Calculated properties

| Formula | Space group | Case | Method | Formation energy [eV per atom] |
|---|---|---|---|---|
| praseodymium oxyselenide | P3̄m1, #164 | ISPIN = 1 | PBE | -2.94 |